Simulation summary

| crystal | symmetry | functional | remark | alloy formation enthalpy from the P-6m2 parent compounds LiSrP and LiBaP [meV atom⁻¹] |
|---|---|---|---|---|
| Li3Ba2SrP3 | R32 | WC | doubtful: it includes the strain energy of another functional's geometry | 6.315 |